First-principles data

| crystal | space group | case | functional | remark | result |
|---|---|---|---|---|---|
| WCl6 adsorption complex on fully NH-terminated TiN(111), the NH sitting in the following N layer positions | - | adsorbed as the whole molecule, 1.08 per square nanometre | r2SCAN+rVV10 | an idealized termination | deformation energy of the surface 0.13 eV; E_def(adsorbate) 0.31 eV; interaction energy of the deformed adsorbate and surface -2.61 eV; dispersion component of the adsorption energy from the nonlocal correlation functional -0.42 eV |
| a 4-atom In cluster on α-cristobalite SiO2(101) with 4.9 single silanols per nm² | - | lowest form found, unreacted with the surface | r2SCAN+rVV10 | this method missed its lab check; may include a change of the surface itself; a larger cell may hold a lower, longer shape; the flat form isn't level | E_detach (one atom to an isolated adatom) 1.57 eV |
| amorphous Ga-Zn oxide (Ga:Zn = 1:5) | - | O atom (neighbours Zn at 1.87 Å (which has 4 O), Zn at 1.88 Å (3 O), Zn at 1.94 Å (4 O); 2.78 Å from the defect) at interstitial H (charge -1; as H on metal; nearest metals Zn at 1.6 Å, Zn at 1.8 Å, Zn at 1.9 Å, Zn at 3.3 Å and Zn at 3.4 Å) | HSE06 ΔSCF on r2SCAN geometries | not checked against measurements; a learned potential made the glass; usually not the lowest form at this charge; without the cell's charged background, about 0.2 eV higher per unit of positive charge | O 1s core-level shift (CLS) from the mean O binding energy in the pristine film -0.56 eV |
| the gas-phase abstraction ZrCl4 + CH3 → ZrCl3 + CH3Cl | - | - | CCSD(T)//ωB97X-D3(BJ) | the same calculation in ωB97M-V missed its lab check on transition metals' reaction enthalpies | molar reaction enthalpy ΔrH at T = 298 K 130.3 kJ/mol |
| amorphous InGaZnO4 | - | O atom (bonded to 1 Ga and 2 Zn; to 1 In, 1 Ga and 2 Zn without the defect; 2.76 Å from the defect) at interstitial H (charge -1; as a hydroxyl; nearest metals Zn at 2.3 Å, Ga at 2.5 Å, Zn at 2.8 Å, Ga at 2.9 Å and Ga at 3.2 Å) | r²SCAN | not checked against measurements; a learned potential made the glass; it may ionize in a larger cell; metals trap two of the electrons, and in HSE06 such forms are almost never as stable as charge +1; includes a lasting rearrangement of the glass; without the cell's charged background, about 0.2 eV higher per unit of positive charge; with the core hole its sign may differ | initial-state O 1s core-level binding energy shift relative to the O average in the defect-free film -0.22 eV; O 1s binding energy shift in the initial-state approximation, relative to the same atom without the defect -0.56 eV |
| wurtzite-structure GaN containing 4.17 at.% calcium and 4.17 at.% hafnium relative to total cations | - | 0 GPa, Ga44Ca2Hf2N48 quasirandom supercell, single configuration | HSE | the same calculation in r2SCAN+rVV10 missed its lab check | ε∞,⊥ 5.17; ε∞ parallel to c 5.33 |
| ZnSe | F-43m | inclusion of four hexagonally stacked layers on (111), both faces together | r²SCAN | - | expansion normal to the fault plane 0.047 angstrom; change in electron potential energy across the fault in the direction of the cation face 0.025 eV |
| gaseous In(nPr)Cl2 | - | - | PBE0-D3(BJ) | - | central-atom-to-ligand In-C distance 2.147 angstrom; central-atom-to-ligand In-Cl distance 2.327 angstrom; intrinsic atomic orbital charge on the central In 0.96 e; q(In) of the central atom from Bader analysis 1.43 e |
| aqueous cleavage of the Si-O bond of Si(OPO(OH)2)(OSiH3)2-OSiH3 (a cluster model of SiO2) by water (helped by H3PO4) | - | explicit solvation by 3 further H2O, 1 mol dm⁻³ etchant, by an associative mechanism | ωB97M-V/SMD//B3LYP-D4 | this method missed its lab check | electronic energy of the third saddle point (Si-O breaking) relative to the separated-reactant limit -34.9 kJ/mol; electronic energy of the post-reaction complex with respect to the separated reactants -53.2 kJ/mol |
| aqueous wet-etch step in which water, with help from NH3, breaks the Si-C bond of the low-k OSG model SiF3-CH3 | - | explicit solvation by 3 further H2O, 1 mol dm⁻³ etchant, by an associative mechanism | LC-ωPBE-D3(BJ)/SMD//B3LYP-D4 | this method missed its lab check; the change with temperature is unreliable | log10 of the Eyring rate constant per bond (s⁻¹) at 80 °C and 1 M etchant -8.1 |
| hydrogenated amorphous silicon carbonitride (SiCN:H) with 21% H (modelled as Si46N32C26H28) | - | reaction Si-C + HF → Si-F + H-C of one molecule with one Si-C bond, at one 1.91 Å bond picked as typical, with the attacked Si bonded to 2 N and 2 C, and the leaving C to 1 H and 3 Si at angles of 97°, 112° and 127° to the bond | PBE0-D3(BJ) on r2SCAN+rVV10 geometries | the same calculation in r2SCAN+rVV10 missed its lab check on reaction energies; the glass is a bond-switching model; this glass's gap and easiest reactions may be those of defects | reaction energy relative to the gas-phase molecule and the pristine glass (negative = exothermic) 0.50 eV |
| the reaction Al(CH3)I2* → AlI2* + CH3* on Al-terminated Al3Ti(110) | - | - | r2SCAN+rVV10//rev-vdW-DF2 | the same calculation in rev-vdW-DF2 missed its lab check | reaction barrier measured from the adsorbed reactant 0.30 eV; ETS − E(gas-phase reactant) -1.80 eV |
| the gas-phase dissociative electron attachment e⁻ + RuHF3 → RuHF2 + F⁻ | - | - | B2GP-PLYP-D3(BJ)//ωB97X-D3(BJ) | not checked against measurements; a ground state's spin is unsure | Eth (thermochemical, 0 K) -0.24 eV |
| ruthenium metal | P63/mmc | unsupported 1.07-nm-thick nanosheet with (0001) faces, made, 5 atomic planes, ordered array of 7.9 F adatoms per nm² on the upper surface, at 300 K, current flow in the [11-20] direction, resolved by projecting onto atom-centered spheres | r²SCAN | - | G_ads/G_total (ballistic, adsorbed F) 1.1 %; G_layer/G_total (ballistic, layer 1 from the top) 24.6 %; G_layer/G_total (ballistic, layer 2 from the top) 14.0 %; G_layer/G_total (ballistic, layer 3 from the top) 16.9 %; G_layer/G_total (ballistic, layer 4 from the top) 18.5 %; G_layer/G_total (ballistic, layer 5 from the top) 24.9 % |
| dinickel silicide | Pnma | F interstitial (F_i), lowest-energy site, F coordinated by 1 Si and 3 Ni, F from HF with H2 as by-product | r²SCAN | not checked against measurements | heat of solution without zero-point correction 3.88 eV; solution energy E_sol including zero-point energy 3.82 eV |
| junction of 7 hcp Ti(0001) monolayers sandwiched between bcc Mo(110) electrodes | - | layers bottom-up, 15:14:15 surface cells, max. strain 0.9%, close-packed directions parallel | GGA-PBEsol | the same calculation in r2SCAN missed its lab check; an idealized interface | work of adhesion between the Ti and the upper Mo 5.14 J m-2 |
| theta-aluminum oxide | - | Al vacancy (VAl), charge -1, spin 1, on the Al site with 4 O at a mean 1.77 Å, about C2h symmetry, nucleus: Al with 4 O at 1.75 to 1.80 Å, 4.33 Å from the atom with the most spin, mean of 4 alike | HSE | the isotropic part lacks core polarization | ²⁷Al isotropic hyperfine coupling constant 0.32 MHz; ²⁷Al dipolar hyperfine coupling b (A∥ = a_iso + 2b) 0.15 MHz |
| bare Ir(111) | - | surface Ir atom (bonded to 9 Ir, and to C of the adsorbate; 0.1 Å above the adsorbate-free surface's top heavy atom; one of 2 alike) beside intact adsorbed RuCp2, coverage 0.98 per nm² | RPBE ΔSCF on r2SCAN+rVV10 geometries | its lab check passed, but had no case like this; partly dissociated, with a bond stretched by over 18%; at best metastable, as a reacted form is lower | Ir 4f7/2 core-electron binding energy (CEBE) from EF on a scale anchored to one measured line 60.53 eV; Ir 4f7/2 BE shift from the substrate signal -0.28 eV |
| Si0.5Ge0.5(100)-(2×1), with one H on each dimer atom versus amorphous SiO2 with 4.1 OH per nm² | - | initial uptake of PH3 with no inhibitor, at 10 Pa precursor | transition-state theory on r2SCAN+rVV10 (no better than guessing on published processes) | this method missed its lab check on sticking probabilities; first steps on ideal surfaces, not a film's selectivity; one patch of a glass that a learned potential made; the limits are for a further step that takes 1 s or no time; the slab has a lower form; this approach missed its lab check on selectivity | lower bound on log10 S at 400 °C (S being the uptake rate on H-terminated SiGe divided by that on SiO2) 3.2; lower bound on log10 S at 500 °C (S being the uptake rate on H-terminated SiGe divided by that on SiO2) 1.3; lower bound on log10 S at 600 °C (S being the uptake rate on H-terminated SiGe divided by that on SiO2) 0.2; upper bound of the log10 uptake rate on hydrogen-terminated SiGe relative to SiO2 at 400 °C 7.1; upper bound of the log10 uptake rate on hydrogen-terminated SiGe relative to SiO2 at 500 °C 7.2; upper bound of the log10 uptake rate on hydrogen-terminated SiGe relative to SiO2 at 600 °C 6.4 |
| Cl on S's site in free-standing monolayer 1T-PtS2 | - | - | HSE | such values missed their lab check | trap level Et − Ev (0/+1) 1.33 eV; trap depth Ec − Et (0/+1) 1.36 eV; Fermi-level position of the +1/0 charge-state transition, with the vacuum level as zero -5.68 eV; trap level Et − Ev (−1/0) 2.39 eV; trap depth Ec − Et (−1/0) 0.29 eV; Fermi-level position of the 0/-1 charge-state transition, with the vacuum level as zero -4.62 eV |
| bare TiN(100) versus amorphous SiO2 with 4.1 OH per nm² | - | initial uptake of MoCl5 after the inhibitor aniline (100 Pa; a full layer wherever it stays), precursor at 10 Pa | transition-state theory on optB88-vdW//r2SCAN+rVV10 (no better than guessing on published processes) | r2SCAN+rVV10 missed its lab check on sticking probabilities; first steps on ideal surfaces, not a film's selectivity; one patch of a glass that a learned potential made; the slab has a lower form; this approach missed its lab check on selectivity; uptake on SiO2 may be too low; uptake on TiN(100) is rough | decades of uptake selectivity, TiN(100) over SiO2, at 250 °C -8.5 |
| antimony cluster (n = 4) on a monolayer MoS2 support | - | non-reacted adsorption configuration | r2SCAN+rVV10 | this method missed its lab check | energy of the heaped or upright form less the flat-lying form -1.63 eV |
| Cl_i defect in amorphous Ga-Zn oxide, cation ratio Ga:Zn = 5:1 | - | at a site where it rests at charge -1 as a chloride ion, with Cl bonded to Ga at 2.38 Å, Ga at 2.44 Å, Zn at 2.82 Å, Fermi level at the conduction band minimum, against ½Cl2 | HISS | a learned potential made the glass; not checked against measurements; one site in one model | E_f (q = -1) -1.73 eV |
| surface-hydroxylated m-ZrO2(-111) (4.5 OH_br/nm²) | - | surface O atom (bonded to 2 H and Zr; donating an H bond to Cl; 0.9 Å above the adsorbate-free surface's top heavy atom) beside reacted HCl (split into Cl (on Zr) and H (on O)), adsorbed at an areal density of 0.75/nm² | r2SCAN+rVV10 | other products may be lower | shortest O–H bond 0.97 angstrom; maximum O–H bond length 0.99 angstrom; oxygen–zirconium bond length 2.31 angstrom; H···Cl distance of the donated hydrogen bond 2.14 angstrom |
| reaction SnF(OH)(g) + e⁻ → SnF⁺(g) + OH(g) + 2e⁻ | - | - | r2SCAN-D4//ωB97X-D3(BJ) | not checked against measurements | Eth (thermochemical, 0 K) 11.41 eV |
| perovskite SrTiO3 | - | (111) film at +1% biaxial strain, space group Cc, pseudocubic axes a ≤ b ≤ c | r2SCAN+rVV10 | not checked against measurements; functionals disagree on how polar it is; omits the quantum motion that keeps real SrTiO3 non-polar | average a-axis polar displacement of titanium atoms 0.065 angstrom; average b-axis polar displacement of titanium atoms 0.051 angstrom; polar displacement parallel to c averaged over titanium sites 0.055 angstrom |
| gas-phase reaction ZrH2 → ZrH + H | - | - | a collision-limit estimate on ωB97M(2)//PBE0-D3(BJ) | not checked against measurements; a ground state's spin is unsure; spin-orbit coupling is treated only roughly | log10 of the upper limit to the high-pressure-limit rate constant (s⁻¹) at 200 °C -17.5; log10 of the upper limit to the high-pressure-limit rate constant (s⁻¹) at 300 °C -11.7; log10 of the upper limit to the high-pressure-limit rate constant (s⁻¹) at 400 °C -7.7 |
| the third transition state in the aqueous cleavage of the Si-N bond of Si(OSiH3)2(NH2)-NHSiH3 (a cluster model of silicon oxynitride) by HF2⁻ | - | 3 further explicit waters, etchant at 1 mol/L, associative path; at this point: H transfer | ωB97M-V/SMD//B3LYP-D4 | - | Si(central)–N(leaving) Wiberg index 0.51; IAO charge on the central Si atom 1.84 e; net atomic charge of the leaving N from IAO population analysis -1.04 e |
| bare (110) face of tungsten | - | reaction HfCp(NMe2)3 → C11H22HfN3* + H* (by C-H scission; HfCp(NMe2)3 = (cyclopentadienyl)tris(dimethylamido)hafnium) at a full inhibitor layer of hexafluoroacetylacetone (enol) (bound by Hhfac → C5HO2F6* + ½ H2; 2.0 per nm²), surface cell area 1.48 nm² | optB88-vdW//r2SCAN+rVV10 | not checked against measurements | saddle-point energy relative to the isolated reactants -0.57 eV; reaction barrier from the adsorbed state 0.61 eV; inhibitor-induced shift in transition-state energy (inhibited minus uninhibited surface, each at its best site) 1.96 eV |
| gas-phase dissociative ionization e⁻ + phenol → Ph + OH⁺ + 2 e⁻ | - | - | PBE0-D3(BJ)//ωB97X-D3(BJ) | - | Eth (thermochemical, 0 K) 17.63 eV |
| bare WC(0001), ending in W | - | bis(ethylcyclopentadienyl)ruthenium adsorbed, surface cell area 0.88 nm² | transition-state theory on optB88-vdW//r2SCAN+rVV10 | not checked against measurements; crowded by its periodic images; the adsorbed molecule has a nearly broken bond | Arrhenius E_des for intact molecular desorption at 250 °C 3.07 eV; base-10 logarithm of the rate constant for desorption of the intact molecule in s⁻¹ at 150 °C -17.7; base-10 logarithm of the rate constant for desorption of the intact molecule in s⁻¹ at 250 °C -10.7; base-10 logarithm of the rate constant for desorption of the intact molecule in s⁻¹ at 350 °C -6.0; base-10 logarithm of the rate constant for desorption of the intact molecule in s⁻¹ at 450 °C -2.6 |
| a regular O atom near the interface of amorphous HfO2 on amorphous InGa3Zn2O8 | - | 3.4 Å into the amorphous HfO2 from interface 1, total charge +1, reaction: O-H → H on another O, sought towards the channel's middle | r²SCAN | one path at one site in one model; an end point may not be fully relaxed; may include a change elsewhere in the stack; not checked against measurements | forward barrier height 0.61 eV |